Q: What does LDA give for wurtzite GaN with Ca on 16.7% of the cation sites and Ti on 16.7% of the cation sites ((0001) film at -2% biaxial strain, one quasi-random Ga32Ca8Ti8N48 cell) (remark: the same calculation in r2SCAN+rVV10 missed its lab check)?
A: The ion-clamped dielectric constant perpendicular to c is 6.46 and the electronic contribution-only relative permittivity ε_∞,33, 3 ∥ c is 6.72.

Task: estimate the vdW-DF2 result for phenol adsorbed on bare Ir(111) (intact molecule, surface coverage 0.98 nm^-2).
Answer: minimum C-Ir distance between adsorbate C and surface Ir 2.27 Å

Q: What does r2SCAN ΔSCF on r2SCAN+rVV10 geometries give for a surface Ru atom (bonded to 9 Ru, and to C and Co of the adsorbate; 0.1 Å above the adsorbate-free surface's top heavy atom; one of 2 alike) beside intact adsorbed CoCp(CO)2 on bare Ru(0001) (coverage 0.99 per nm²) (remark: its lab check passed, but had no case like this; at best metastable, as a reacted form is lower)?
A: The Fermi-referenced Ru 3d5/2 XPS binding energy calibrated to a single measured peak is 279.71 eV, the Ru 3d5/2 binding energy shift relative to the substrate peak is -0.28 eV, the ΔBE_initial(Ru 3d5/2) vs. substrate peak is -0.26 eV and the final-state term of ΔE_B(Ru 3d5/2) relative to the substrate peak is -0.02 eV.

Task: estimate the r2SCAN-D4//ωB97X-D3(BJ) result for the reactant complex of the gas-phase protolysis MoH2Cp2 + HI → MoH2CpI + CpH (S = 0) (remark: not checked against measurements).
Answer: enthalpy change from the free reactants at 298 K -36.3 kJ mol⁻¹

Q: What does r2SCAN+rVV10 give for N2 on clean monoclinic ZrO2(-111) (intact molecule, surface coverage 0.75 nm^-2)?
A: The Bader charge on the adsorbate (net, positive for electron loss) is -0.01 e and the ΔE_vac on adsorption is -0.15 eV.

Task: estimate the DD-r2SCAN result for phosphorus substituting for oxygen in monoclinic HfO2 [P21/c, No. 14] (3-fold Hf-coordinated O site, mean distance 2.08 Å, total magnetic moment 1 μB for q = +6 and 0 μB for q = +5, metastable configuration for q = +5) (remark: it has rearranged away from the named sites; one charge is never the lowest (negative U); an unsure charge correction).
Answer: (+6/+5) charge transition level above the VBM 1.87 eV and (+6/+5) charge transition level below the CBM 4.71 eV

Q: What does HSE06 ΔSCF on r2SCAN+rVV10 geometries give for an O atom (in C5H8O2; bonded to H and C) of reacted acetylacetone (enol) (turned into C6H11O2 (with CH3 from the slab, on Si)) on CH3-terminated amorphous SiO2 (4.1 Si-CH3 nm⁻²) (surface coverage 0.69 nm⁻²) (remark: its lab check passed, but had no case like this; one small patch, and a learned potential made the glass; other products may be lower)?
A: The O 1s XPS binding energy referred to the vacuum level of the surface before adsorption and calibrated to a single measured peak is 537.54 eV and the O 1s binding energy shift relative to the substrate peak is 0.26 eV.

Q: What does r2SCAN+rVV10 give for the etch reaction MgCl2(s) + HBr(g) → MgClBr(g) + HCl(g) of bulk crystalline MgCl2 [R-3m]?
A: The total reaction energy per atom removed is 2.62 eV.

Q: What does harmonic transition-state theory on RPBE//rev-vdW-DF2 give for the reaction CH3C(CH2)O* → CH3C(CH)O* + H* on N/Ti-terminated TiN(100)?
A: The log10 of the rate constant of the forward reaction in s⁻¹ at 200 °C is 0.1, the log10 of the rate constant of the forward reaction in s⁻¹ at 300 °C is 2.3, the log10 of the rate constant of the forward reaction in s⁻¹ at 400 °C is 3.8 and the 300 °C reverse rate constant per site at unit coverages, log10(k/s⁻¹) is 8.9.

Q: What does ωB97M-V/SMD//B3LYP-D4 give for the transition state in the aqueous oxidation of the Ge-Ge bond of Ge(GeH3)2F-GeH3 (a cluster model of germanium) by peracetic acid (3 further explicit waters, etchant at 1 mol/L, one-step oxidation; at this point: 3 Ge-O bonds form, Ge-Ge breaks, O-O breaks and H transfer) (remark: probably too high, as this functional overestimates saddles with a long O-O bond)?
A: The WBI of the Ge–Ge bond to the leaving group is 0.68, the IAO net charge q(Ge) of the central atom is 0.60 e and the net atomic charge of the leaving Ge from IAO population analysis is 0.32 e.

Q: What does r2SCAN+rVV10 give for the etch step HBr(g) → Br (on 1 Zr) + H (on 1 N) (HBr splitting its H-Br bond, starting over Zr and N) on unpassivated ZrN(100) surface (in-plane supercell area: 1.36 nm2) (remark: not checked against measurements)?
A: The reaction energy with the separated reactants as the zero of energy is -2.10 eV.

Task: estimate the r2SCAN + Boltzmann transport with a constant mean free path result for rock-salt YS [Fm-3m] (r2SCAN structure) (remark: this method missed its lab check).
Answer: apparent carrier conc. n_Hall at 295 K (from magnitude of avg. R_H) 2.98 ×10²² cm⁻³ and μ_Hall/ℓ (T = 295 K, MFP ℓ in nm) 2.10 cm²/Vs

Q: What does HSE06 give for iron substituting for gallium in monoclinic Ga2O3 (4i site, CN = 6 (O), mean d = 2.00 Å) (remark: less sure for a partly filled d or f shell; the host's gap may be too narrow; this method missed its lab check)?
A: The (+1/0) charge transition level above the VBM is 0.65 eV, the (+1/0) charge transition level below the CBM is 3.57 eV, the (0/-1) charge transition level above the VBM is 3.76 eV and the (0/-1) charge transition level below the CBM is 0.46 eV.
When Ga2O3 (β, C2/m) is measured, the defect level below the conduction band is 860 meV (for Fe, deep acceptor, temperature-dependent Hall effect) and the defect level below the conduction band is 0.8 eV (for Fe, deep acceptor, mainly on octahedral Ga(II) site).

Task: estimate the r2SCAN+rVV10 result for a Si atom (in Cl5Si2; bonded to 2 Cl and Si, and to N of the surface) of reacted Si2Cl6 (split into Cl5H2NSi2 (with NH2 from the slab, with no bond to the surface) and Cl (on Al)) on (0001) face of AlN with three quarters of its outermost aluminum atoms bound to NH2 and the remainder to NH3 (surface coverage 1.00 nm⁻²) (remark: the slab has an unscreened polarization field; other products may be lower).
Answer: shortest Si–Cl bond length 2.04 Å, Si-Cl bond length (max) 2.06 Å, Si–Si bond length 2.36 Å, Si–N bond length to the surface 1.68 Å and vertical distance above the highest heavy atom of the adsorbate-free surface 3.9 Å

Task: estimate the HSE06 result for Au on Si's site next to interstitial O in diamond cubic Si [Fd-3m] (charge 0, spin 1/2, about Cs symmetry, nucleus: Si with 3 Si at 2.33 to 2.40 Å and 1 Au at 2.37 Å, 4.11 Å from the atom with the most spin).
Answer: Voronoi spin population of the atom 0.014 electrons, integrated s spin density inside the atomic PAW sphere -0.002 electrons, local p-channel spin population (PAW-sphere projection) -0.001 electrons and d-projected spin magnetization within the atom's PAW sphere 0.004 electrons

Q: What does r2SCAN on r2SCAN+rVV10 geometries give for a C atom (in C8H8O2Ru; bonded to H, 2 C and Ru; one of 2 alike) of reacted tricarbonyl(1,3-cyclohexadiene)ruthenium (split into C8H8O2Ru (on Mo and O) and CO (on Mo)) on Mo(110) surface with a 1/2 ML (2×1) oxygen overlayer in threefold sites (surface coverage 0.89 nm⁻²) (remark: other products may be lower)?
A: The atoms-in-molecules (AIM) charge on C in the ground state is -0.13 e, the Bader atomic charge q(C) in the core-hole final state, hole charge counted is -1.23 e, the ΔN_Bader of the adsorbate (core-hole state minus ground state, overestimates charge transfer) is 0.87 and the initial-state C 1s CLS range over like atoms (max − min) is 0.06 eV.

Task: estimate the optB88-vdW//rev-vdW-DF2 result for W(cyclo[CCHCHCHCHCH])(C6H6) adsorbed on Si-terminated tetragonal WSi2(112) (remark: the same calculation in rev-vdW-DF2 missed its lab check).
Answer: E_form (ref. W(s), CH4(g), H2(g)) 12.25 eV

Q: What does PBEsol give for an ordered alloy formed by replacing 1 out of every 4 Ga atoms with Al in GaN [P63mc, No. 186] (B4 parent lattice, cell formula Ga3AlN4, cell symmetry P3m1, total charge 0, layered ordering with complete (0001) planes of Al)?
A: The mean lattice parameter ⟨a⟩ (host-cell basis) is 3.167 Å and the average lattice parameter c referred to the host unit cell is 5.146 Å.

Task: estimate the rev-vdW-DF2 result for the BHN(C(CH3)(NCH(CH3)2))(CH(CH3)2) adsorbate on the (0001) face of cobalt (remark: this method missed its lab check).
Answer: formation energy w.r.t. BH3(g) + NH3(g) + CH4(g) + H2(g) 3.43 eV

Task: estimate the ωB97M-V/SMD//B3LYP-D4 with no outer waters result for [Cu(C3H3N2)2]- in aqueous media (linear, singlet, ligand bound by 2 ring N; ligand, in any protonation state: pyrazole).
Answer: ligand ring N–Cu Wiberg bond order 0.30

Task: estimate the rev-vdW-DF2 result for SiCl adsorbed on Cu(111) (periodic surface cell of 0.9 square nanometres) (remark: lies above a mixture of thinner and denser layers in rev-vdW-DF2).
Answer: integral formation energy per adsorbate at 2.2 nm⁻² coverage, vs. SiH4(g), HCl(g) and H2(g) -1.14 eV

Task: estimate the PW6B95-D3(BJ)//ωB97X-D3(BJ) result for the gas-phase reaction WCl5 + SiH(OSiH3)3 → W(Si(OSiH3)3)Cl4 + HCl (second reactant: a molecular model of a hydride; surface modeled: silica) (remark: not checked against measurements; another of the model's groups binds in the highest saddle, which may lie too low; strong spin-orbit coupling is left out).
Answer: ΔH‡ (298 K, doublet path, vs. separated reactants) 80.4 kJ mol⁻¹

Task: estimate the rev-vdW-DF2//r2SCAN+rVV10 result for the reaction HfCpCl3 → Hf(C5H5)Cl2* + Cl* (HfCpCl3 = trichloro(cyclopentadienyl)hafnium) on native oxide of tungsten, modeled as amorphous WO3 with 4.1 OH per nm² (1.46 nm² periodic slab model) (remark: not checked against measurements; one patch of a glass that a learned potential made).
Answer: energy change of reaction from isolated reactants to adsorbed products 0.02 eV

Q: What does HSE06 (partly with r2SCAN force constants) + T-matrix and Boltzmann transport give for yttrium substituting for carbon in 4H-SiC [P63mc, No. 186] (4H polytype, C k site, charge state +2, 1 unpaired electron, Y relaxed off-site, free-carrier scattering neglected, defect concentration 1×10²⁰ cm⁻³) (remark: the same calculation in r2SCAN missed its lab check on dopants that give free carriers; the defect's scattering is probably a little low; leaves out scattering by the defect's spin or reorientation; from a small supercell, whose images affect the defect strongly)?
A: The mean phonon-defect scattering rate at 2 THz (force-constant perturbation only) is 0.58 ns⁻¹, the mean phonon-defect scattering rate at 3 THz (force-constant perturbation only) is 3.6 ns⁻¹, the mean phonon-defect scattering rate at 4 THz (force-constant perturbation only) is 20 ns⁻¹, the mean phonon-defect scattering rate at 6 THz (force-constant perturbation only) is 200 ns⁻¹, the mean phonon-defect scattering rate at 8 THz (force-constant perturbation only) is 220 ns⁻¹ and the mean phonon-defect scattering rate at 12 THz (force-constant perturbation only) is 240 ns⁻¹.

Task: estimate the r2SCAN result for an O atom (bonded to 2 In and 2 Zn; 3.06 Å from the defect) at interstitial H (charge -1; as a hydroxyl; nearest metals Zn at 2.5 Å, In at 2.6 Å, In at 2.6 Å, Ga at 2.7 Å and Zn at 2.9 Å) in amorphous In-Ga-Zn oxide (In:Ga:Zn = 5:1:6) (remark: not checked against measurements; a learned potential made the glass; it may ionize in a larger cell; metals trap two of the electrons, and in HSE06 such forms are almost never as stable as charge +1; without the cell's charged background, about 0.2 eV higher per unit of positive charge; with the core hole its sign may differ).
Answer: initial-state O 1s core-level binding energy shift relative to the O average in the defect-free film -0.07 eV and initial-state contribution to the O 1s binding energy shift, referenced to the same atom with no defect present 0.05 eV

Q: What does transition-state theory on optB88-vdW//r2SCAN+rVV10 give for the reaction HfCl4 → HfCl3* + Cl* at a full inhibitor layer of aniline (bound by aniline + OH* → C6H6N* + H2O; 3.6 per nm²) on native oxide of Co metal (wurtzite CoO(0001) model, 5.7 bridging OH groups per nm²) (A = 1.40 nm², P = 10 Pa) (remark: not checked against measurements; from a constrained structure, not a true saddle; the constraint may raise the top; this method nearly closes the oxide's gap; with estimated vibrations)?
A: The Arrhenius E_a of the reaction from the adsorbed state at 250 °C is 0.55 eV, the log10 of the first-order rate constant for reaction of the adsorbed species, in s⁻¹, at 250 °C is 7.8 and the log10 of the reactive uptake coefficient at 250 °C is 0.0.

Task: estimate the LAK on r2SCAN geometries result for an O atom (bonded to 1 Ga and 2 Zn; to 1 In, 1 Ga and 1 Zn without the defect; 2.87 Å from the defect) at interstitial H (charge -1; as a hydroxyl; nearest metals Zn at 2.4 Å, Ga at 2.6 Å, In at 2.6 Å, In at 2.7 Å and Ga at 2.9 Å) in low-density a-InGaZnO4 (ρ = 5.24 g/cm³) (remark: such values missed their lab check; a learned potential made the glass; metals trap two of the electrons, and in HSE06 such forms are almost never as stable as charge +1; the sign means little, as η is near 1).
Answer: ¹⁷O QCC (C_Q) -3.45 MHz

Q: What does r2SCAN-D4//PBE0-D3(BJ) give for the gas-phase reaction Zn(acac)2 + HF → ZnF(acac) + Hacac (acac: acetylacetonato) (remark: not checked against measurements)?
A: The 298 K reaction enthalpy is 56.8 kJ mol⁻¹.

Task: estimate the r2SCAN+rVV10 result for HfO2 in the antipolar orthorhombic Pbca structure with a non-compensated O vacancy content of 1.56% (per O site) (clamping: polar-phase (001) plane at +2% biaxial strain, orientation: lowest in energy for this phase, cell: Hf32O63).
Answer: average volume per cation 33.51 Å3 and σ_∥ (mean in-plane stress, tensile positive) 8.0 GPa

Q: What does PBE0-D3(BJ)//ωB97X-D3(BJ) give for gaseous MoCpI(CO)2?
A: The ΔE(singlet → triplet) is 4.8 kJ mol⁻¹.

Q: What does scalar-relativistic r2SCAN give for the magnesium–xenon neutral-atom pair in isolation (best candidate found for the electronic ground state)?
A: The highest occupied orbital eigenvalue ε_H at 1.8 Å is -3.33 eV, the highest occupied orbital eigenvalue ε_H at 2 Å is -3.38 eV, the highest occupied orbital eigenvalue ε_H at 2.2 Å is -3.48 eV, the highest occupied orbital eigenvalue ε_H at 2.4 Å is -3.64 eV, the highest occupied orbital eigenvalue ε_H at 2.6 Å is -3.83 eV and the highest occupied orbital eigenvalue ε_H at 2.8 Å is -4.02 eV.

Q: What does ωB97X-D3(BJ) give for gaseous RhCp(C2Me2)(CO)⁺ (doublet, cation of: (2-butyne)(carbonyl)(cyclopentadienyl)rhodium)?
A: The shortest Rh–C bond length (central atom to ligand) is 1.930 Å, the longest centre–ligand distance r_max(Rh–C) is 2.256 Å, the C-Rh-C2Me2 angle is 98 degrees, the C–Rh–Cp(centroid) angle is 126 degrees and the C2Me2-Rh-Cp angle is 136 degrees.